First-principles data

Co at the coincidence interface of Cu(111) with two sheets of graphene, one solute atom per 0.66 nm², matched at 12:13 surface cells, rotated by 16.1°, graphene strained by -1.5% and -1.5% / rev-vdW-DF2 (remark: the same calculation in r2SCAN missed its lab check; an idealized interface, with no sites tried inside the graphene) / Δ(2γ_int) per solute atom in the Rice-Wang model, solute on the Cu fracture surface (negative = embrittling): 0.01 eV
amorphous gallium-zinc oxide (1:5 Ga:Zn), Zn atom (neighbours O at 1.92, 1.95 and 1.96 Å; nearest metal Zn at 2.53 Å; 2.19 Å from the defect) with the most spin in its sphere at an O vacancy (charge +1; the missing O was bonded to 5 Zn; nearest metals Zn at 2.2 Å, Zn at 2.2 Å, Zn at 2.3 Å, Zn at 2.4 Å and Zn at 2.7 Å) / HSE06 on r2SCAN geometries (remark: not checked against measurements; a learned potential made the glass; it may ionize in a larger cell; the isotropic part lacks core polarization; this form is never the stable one in HSE06) / a$_{iso}$(⁶⁷Zn): 252 MHz / principal value of A(⁶⁷Zn) with the smallest magnitude: 241 MHz / intermediate-magnitude principal value of the ⁶⁷Zn hyperfine tensor: 244 MHz / ⁶⁷Zn HFC tensor principal value of greatest magnitude: 271 MHz
Ge-Ge bond cleavage in GeH$_2$F-GeH$_3$ (a cluster model of germanium) by HF$_2$⁻ in aqueous solution, 3 additional explicit H₂O, etchant at 1 mol L⁻¹, associative reaction path / B3LYP-D4/C-PCM (remark: this method missed its lab check; ωB97M-V's barriers for Ge and SiGe are far above those from measured etch rates) / Gibbs energy change at 25 °C on going from the structure at the foot of the ωB97M-V barrier to the one at its top: 154.1 kJ mol⁻¹
substitutional Zn at a top-layer Al site of the Al/Rh-terminated RhAl(110) surface / BEEF-vdW on rescaled rev-vdW-DF2 geometries (remark: the same calculation in rev-vdW-DF2 missed its lab check on pure metals) / E$_{sub}$ (Zn replacing Al, solid Zn and Al as references): 0.78 eV / impurity segregation energy, E(this site) − E(same site type 4.3 Å deep): -0.29 eV
adsorbed Bi atom (Bi_ad) on free-standing monolayer 1T-HfSe$_2$ / dielectric-dependent range-separated hybrid r2SCAN (remark: such values missed their lab check) / transition level ε(+1/+2) measured from the VBM: 0.50 eV / transition level ε(+1/+2) measured down from the CBM: 1.56 eV / Fermi-level position of the +2/+1 charge-state transition, with the vacuum level as zero: -6.00 eV / transition level ε(0/+1) measured from the VBM: 1.36 eV / transition level ε(0/+1) measured down from the CBM: 0.70 eV / Fermi-level position of the +1/0 charge-state transition, with the vacuum level as zero: -5.14 eV
Mn replacing Rh at the coincidence interface of RhAl(110) with O-terminated α-quartz SiO$_2$(0001), area per solute 1.25 nm², supercell with 10:6 surface cells, rotation angle 0°, in-plane strains in SiO$_2$ of 0.9% and -1.1% / DFT (PBEsol) (remark: the same calculation in r2SCAN missed its lab check; an idealized interface, with no sites tried inside the SiO2; the partner has distorted; the conductor would break within itself first; the fracture surfaces are metastable; the bare oxygen-rich face may have a lower form) / effect of solute on work of separation, per solute atom, Rice-Wang (positive = cohesion-enhancing, negative = embrittling), RhAl-side fracture surface carrying the solute: 0.62 eV
gaseous SnCl3(O2CH), name: trichloro(formato)tin / ωB97M-V//ωB97X-D3(BJ) (remark: not checked against measurements) / first vertical ionization energy: 11.71 eV / adiabatic ionization potential with rearrangement of the cation: 10.53 eV / vertical electron affinity EA_v: 0.93 eV / EA_ad: 2.40 eV / negative-ion vertical detachment energy: 3.82 eV
gas-phase dissociative ionization e⁻ + HfCp(NMe2)3 → HfCp(NMe2)2⁺ + NMe2 + 2 e⁻ / B2GP-PLYP-D3(BJ)//ωB97X-D3(BJ) (remark: not checked against measurements) / thermochemical onset at 0 K: 9.15 eV
structurally rearranged, initially clean (001) face of monoclinic HfO$_2$ that has adsorbed 11.4 HBr molecules per square nanometer, removal of one surface atom as H2O(g), 1.05 nm^2 surface supercell / rev-vdW-DF2//r2SCAN+rVV10 (remark: not checked against measurements; a rebuilt layer, which a real surface needn't reach; an upper bound) / minimum removal energy over the sites sampled, any ligands coming from the surface: 1.68 eV
amorphous multicomponent oxide with In, Ga and Zn cations in a mole ratio of 1:4:1, Ga atom (neighbours O at 1.93, 1.97, 1.98, 2.02 and 2.34 Å; H at 1.62 Å; nearest metal Ga at 2.83 Å; 1.62 Å from the defect) at interstitial H (charge -1; as H on metal; nearest metals Ga at 1.6 Å, Ga at 2.2 Å, Ga at 3.2 Å, Ga at 3.3 Å and In at 3.4 Å) / LAK ΔSCF on r2SCAN geometries (remark: not checked against measurements; a learned potential made the glass; usually not the lowest form at this charge; includes a lasting rearrangement of the glass; without the cell's charged background, about 0.2 eV higher per unit of positive charge) / core-electron binding energy shift ΔCEBE of Ga 2p from the Ga mean in the defect-free film: -0.67 eV
Hf$_2$Al (space group I4/mcm), r²SCAN geometry / r2SCAN + Boltzmann transport with a constant mean free path (remark: not checked against measurements) / [ρ(B) − ρ(0)]/ρ(0) (orbital, B ⊥ J, mean of three axes, Bλ = 100 T nm): 2.1 % / [ρ(B) − ρ(0)]/ρ(0) (orbital, B ⊥ J, mean of three axes, Bλ = 1000 T nm): 43 % / ordinary (orbital) longitudinal magnetoresistance averaged over three axes at a field–mean-free-path product of 100 T nm: 1.1 % / ordinary (orbital) longitudinal magnetoresistance averaged over three axes at a field–mean-free-path product of 1000 T nm: 18 %
borophosphosilicate glass (Si$_{28}$B$_6$P$_4$O$_{75}$, B:P:Si = 3:2:14), reaction P-O + HF → P-F + H-O of one molecule with one P-O bond, at one 1.57 Å bond picked for a low transition state and for a low product, with the attacked P bonded to 4 O, and the leaving O to 1 P and 1 Si at an angle of 151° to the bond, with the molecule beside it, before it reacts / r2SCAN+rVV10 (remark: the glass is a bond-switching model) / distance between the attacked P and the leaving O: 1.55 angstrom / P–F distance (attacked atom to the molecule's F): 3.14 angstrom / distance between the attacking molecule's fluorine and the transferring hydrogen: 0.97 angstrom / r(leaving O···transferred H): 3.88 angstrom
an adlayer of atomic P on Rh(111), 1.01 nm² cell / r2SCAN+rVV10//rev-vdW-DF2 (remark: the surface itself rearranges; lies above a mixture of thinner and denser layers in rev-vdW-DF2; the slab's lower magnetic state isn't used) / mean formation energy per adsorbate at 17.9 per nm², against PH$_3$(g) and H$_2$(g): -0.87 eV
SiO$_2$ on 4H-SiC(0001) and (000-1) (model 4), C atom (bonded to 3 Si at 1.78 to 1.79 Å; 0.0 Å from the defect's centre; 0.9 Å into the 4H-SiC from the interface at the C face (000-1) of 4H-SiC) at a C dangling bond (backed by three Si) (charge -1; 0.9 Å into the 4H-SiC from the interface at the C face (000-1) of 4H-SiC) in a stack / r2SCAN ΔSCF on HSE06 geometries (remark: atoms' shifts narrowly missed their lab check; one small model of the interface) / C 1s XPS peak shift toward higher binding energy relative to the mean line inside defect-free 4H-SiC: -2.07 eV
gaseous HNMe2, name: dimethylamine / r2SCAN-D4//ωB97X-D3(BJ) (remark: this method's mean absolute error is over its lab check's limit) / first vertical ionization energy: 8.68 eV
diamond cubic silicon (space group Fd-3m), Ge–N complex (Ge$_{Si}$–N$_{Si}$), charge 0, spin 1/2, about C3v symmetry, nucleus: Si with 3 Si at 2.34 to 2.35 Å and 1 Ge at 2.37 Å, 2.37 Å from the atom with the most spin, mean of 3 alike / DD-PBE0 on HSE06 geometries (remark: sensitive to the k-mesh) / N↑ − N↓ in the atom's Voronoi cell: 0.037 electrons
orthorhombic dimolybdenum carbide / optB88-vdW//rev-vdW-DF2 (remark: not checked against measurements) / harmonic formation enthalpy at 298 K: -0.167 eV per atom
doubly H-occupied O vacancy in amorphous indium gallium zinc oxide (In:Ga:Zn = 2:1:1), mean of the values at the individual sites / HSE06 (relaxed in HSE06) (remark: a learned potential made the glass; not checked against measurements; the RPA puts such levels lower in energy) / transition level ε(0/+2) measured down from the CBM: -0.61 eV / (+2/0) charge transition level below the conduction band minimum, after any downhill hop in each charge state: -0.54 eV
InGaZnO$_4$ quenched into the amorphous state at 270 K ps⁻¹, O atom (bonded to 1 In, 1 Ga and 1 Zn at 1.84 to 2.13 Å) (the higher in coupling of 2 such), quenched, defect-free, sample ID 5 / HSE06 on r2SCAN geometries (remark: such values missed their lab check; a learned potential made the glass) / C_Q(¹⁷O): 5.76 MHz
La/W co-substituted Pca2₁ HfO$_2$ (La on 6.25% of cation sites, W on 3.12% of cation sites), no applied stress, one quasirandom Hf$_{29}$La$_2$WO$_{64}$ supercell, single-domain homogeneous reversal, Pbcm-mediated, O crossing from one side of the cation planes to the other / DFT (r2SCAN) (remark: the same calculation in r2SCAN+rVV10 missed its lab check; real films switch at far lower fields) / intrinsic coercive field for forward switching, from the steepest slope of the energy path: 18.4 MV/cm / backward intrinsic coercive field (maximum-slope estimate from the switching path): 18.3 MV/cm
single F-for-O substitution in an amorphous oxide with cation composition In:Ga:Zn = 3:2:1, fourfold-coordinated O site, originally 1.88 Å from Ga, 1.98 Å from Zn, 2.36 and 2.58 Å from two In, Fermi level at the bottom of the conduction band, ½F$_2$ and ½O$_2$ as references / DFT (r2SCAN) (remark: a learned potential made the glass; not checked against measurements; one site in one model; includes a lasting rearrangement of the glass) / energy required to form the defect in charge state -1: 0.62 eV
amorphous Ga-Zn oxide (Ga:Zn = 1:1), Zn atom (neighbours O at 1.95, 1.96 and 2.15 Å; H at 1.64 Å; nearest metal Ga at 2.81 Å; 1.64 Å from the defect) at an O vacancy holding one H (charge -1; as H on metal; the missing O was bonded to 2 Ga and 2 Zn; nearest metals Ga at 1.5 Å, Ga at 1.6 Å, Zn at 1.9 Å, Zn at 2.4 Å and Zn at 2.9 Å) / LAK on r2SCAN geometries (remark: such values missed their lab check; a learned potential made the glass; metals trap two of the electrons, and in HSE06 such forms are almost never as stable as charge +1) / ⁶⁷Zn quadrupole coupling constant (C_Q): 22.1 MHz / quadrupole asymmetry parameter η: 0.12
amorphous indium-zinc oxide (5:1 In:Zn), metal with the most spin at an O vacancy (charge +1) / LAK on r2SCAN geometries (remark: not checked against measurements; a learned potential made the glass; the isotropic part lacks core polarization; such forms are almost never the stable ones; most sites may ionize in a larger cell) / isotropic ¹¹⁵In hyperfine coupling (mean over 10 sites where that is In): 2946 MHz / isotropic hyperfine coupling constant (hfcc) of indium-115, minimum for the 10 sites in which that atom is indium: 1298 MHz / ¹¹⁵In isotropic hyperfine constant A$_{iso}$ (highest of the 10 sites at which that atom is In): 4254 MHz / scatter (1σ) of the isotropic ¹¹⁵In hyperfine coupling (over 10 sites where that is In): 990 MHz
4H-silicon carbide, B–vacancy complex (B$_{C}$–v$_{C}$), 4H polytype, charge -1, on the C site with 4 Si at 1.89 Å, atom: B with 4 Si at 1.92 to 1.99 Å, part of the defect / DFT (r2SCAN) / QTAIM atomic charge of B in the ground state: -2.39 e
isolated slab with 6 metal-atom layers built from bulk P42/nmc Hf$_{0.5}$Zr$_{0.5}$O$_2$ in the (001) orientation, indexed with a = 3.6 Å, b = 3.6 Å, c = 5.2 Å, alternating Hf/Zr layers, no adsorbates / r2SCAN+rVV10 (remark: this method missed its lab check) / deviation of the cation interplanar spacing d_1,2 from its bulk value (planes indexed from the surface, averaged over the two film surfaces): 1.9 % / deviation of the cation interplanar spacing d_2,3 from its bulk value (planes indexed from the surface, averaged over the two film surfaces): 0.9 % / deviation of the cation interplanar spacing d_3,4 from its bulk value (planes indexed from the surface, averaged over the two film surfaces): 0.6 %
the reaction Al(C2H5)* + H* → Al* + C2H6* on Al/Ni-terminated NiAl(110) / rev-vdW-DF2 (remark: this method missed its lab check) / activation energy relative to the separately adsorbed reactants: 1.71 eV
aluminium oxide (space group R-3c), corundum lattice, sheared along [1-100] on the (11-20) plane, remaining stresses kept at zero / HSE06 on r2SCAN geometries (remark: past the first instability in r2SCAN; on a coarse k-mesh that may miss the band edges) / E$_g$ at σ$_{max}$(r2SCAN): 7.13 eV
aqueous cleavage of the Ti-N bond of Ti(NH2)3-NHTi(NH2)3 (a cluster model of a nitrogen-rich nitride of Ti) by H3PO4, pathway with the entering group first bound to the metal, at 1 M etchant with 3 more explicit waters / LC-ωPBE-D3(BJ)/SMD//B3LYP-D4 (remark: this method missed its lab check; rough, as its top isn't a saddle; the metal has fewer neighbors than in many solids, so may react far more easily than its film; the metal may hold too few waters; ωB97M-V's barriers on metals are below measured ones; forms with a further bridge, which can be much lower, were left out) / effective activation Gibbs energy at 25 °C (maximum rise above the lowest preceding minimum, reactants included): 54.3 kJ mol⁻¹ / per-bond log10 TST rate (rate in s⁻¹) for 1 M etchant at T = 25 °C: 3.3
alpha-quartz silicon dioxide (space group P3$_2$21), substitutional Re on the Si site, charge -1, spin 2, about C2 symmetry, nucleus: O with 2 Si at 1.62 to 1.63 Å, 4.28 Å from the atom with the most spin, mean of 2 alike / DD-PBE0 on HSE06 geometries (remark: the ground state is unsure) / Fermi contact hyperfine coupling a$_{iso}$ of ¹⁷O: -0.60 MHz / anisotropic ¹⁷O hyperfine coupling constant b (A∥ = a + 2b): -0.29 MHz / ¹⁷O quadrupolar coupling constant C$_Q$: -4.78 MHz / N↑ − N↓ in the atom's Voronoi cell: 0.005 electrons
amorphous multicomponent oxide with In, Ga and Zn cations in a mole ratio of 1:3:2, O atom (neighbours Ga at 1.86 Å (which has 4 O), Zn at 2.09 Å (4 O), In at 2.13 Å (5 O), In at 2.39 Å (6 O)), pristine, quenched model 2, 1 eV broadening, energies calibrated against the measured ZnO peak / r2SCAN with half a core hole (remark: not checked against measurements; a learned potential made the glass) / oxygen K-edge photoabsorption cross section at peak 1 of 2: 0.94 Mb / σ$_{abs}$ at O K-edge peak 2 of 2: 1.21 Mb
W(110) (clean surface), reaction Mo(NMe2)4 → Mo(NMe2)3* + NMe2* (Mo(NMe2)4 = tetrakis(dimethylamido)molybdenum) at a full inhibitor layer of aniline (bound by aniline → C6H6N* + ½ H2; 2.0 per nm²), less one molecule per cell,, in-plane cell area 1.48 nm², pressure of the gas 10 Pa / transition-state theory on rev-vdW-DF2//r2SCAN+rVV10 (remark: not checked against measurements; with estimated vibrations) / log10(r$_{net}$ / s⁻¹) per site at 150 °C, competing reactions neglected: 4.2 / log10(r$_{net}$ / s⁻¹) per site at 250 °C, competing reactions neglected: 4.1 / log10(r$_{net}$ / s⁻¹) per site at 350 °C, competing reactions neglected: 4.1
trimolybdenum silicide (space group Pm-3n), molybdenum-on-silicon-site plus silicon monovacancy pair / RPBE (remark: the same calculation in r2SCAN missed its lab check on diffusion in compounds) / E$_{mig}$: 3.57 eV / diffusion activation energy Q, E$_f$ + E$_m$, stoichiometric composition at 300 °C: 8.10 eV / E$_m$ relative to the lowest metastable minimum on the path: 3.06 eV